Simulation summary

Ti5Nb (P2/m) / HSE / volume per atom 17.4 Å³ per atom
Sr4Mg3 (I4/mmm, No. 139) / GGA-PBEsol / volume per atom 38.1 Å³ per atom
TiV2WSi2 (Pm, No. 6) / GGA-PBEsol / volume per atom 13.7 Å³ per atom
RbCuTe3 (C2/c, No. 15) / GGA-PBEsol / volume per atom 31.6 Å³ per atom
Y2Sb (I4/mmm, No. 139) / GGA-PBEsol / volume per atom 26.8 Å³ per atom
FeCoPt4Ni3 (Cm, No. 8) / EAM (force field) / volume per atom 12.4 Å³ per atom
CaLa4Zn5 (P4/mmm, No. 123) / r²SCAN / volume per atom 26.2 Å³ per atom
Hf4SiGe3 (Pm-3m, No. 221) / r²SCAN / volume per atom 19.6 Å³ per atom
Sr2PtSn6 (P-3m1, No. 164) / PET-MAD-S 1.6 (machine-learned potential) / volume per atom 27.2 Å³ per atom
HfNb2WSi2 (Fmm2, No. 42) / SCAN+rVV10 / volume per atom 16.0 Å³ per atom
Mg2Sn2GeO8 (C2/m, No. 12) / r2SCAN+rVV10 / volume per atom 11.5 Å³ per atom
CaRh2GaGe (I4mm, No. 107) / r²SCAN / volume per atom 18.0 Å³ per atom
La4Pd2Ag5 (P2/m, No. 10) / GGA-PBEsol / volume per atom 23.9 Å³ per atom
Sc8Pt6SnGe (Fmm2, No. 42) / PET-OMat-S (machine-learned potential) / volume per atom 19.5 Å³ per atom
Pt7ZnSi2 (I4/mmm, No. 139) / r²SCAN / volume per atom 15.2 Å³ per atom
In8Al4P6Sb3As3 (Cm, No. 8) / r²SCAN / volume per atom 26.7 Å³ per atom